According to LDA, Pca2_1 HfO₂ with 12.5 cat.% Al clustered on adjacent cation sites and compensating V_O on 3.12% of O sites (uniform switching with interconversion of polar and spacer layers, Hf₂₈Al₄O₆₂ supercell, no external stress) (remark: not checked against measurements) has a polarization switching barrier of 70.4 meV per formula unit, an energy of the polarization-reversed state with respect to the starting state, for a fixed dopant arrangement of 28.3 meV per formula unit and a P_s = ΔP/2 along the c axis of 47.9 μC/cm2.

According to LDA, polar orthorhombic (Pca21) HfO₂ with Zr on 25% of the cation sites (at zero stress, one Hf₂₄Zr₈O₆₄ SQS realization, spatially uniform switching, roles of polar and spacer layers exchanged) (remark: not checked against measurements; another path to the same state is lower) has a polarization switching barrier of 139.3 meV per formula unit.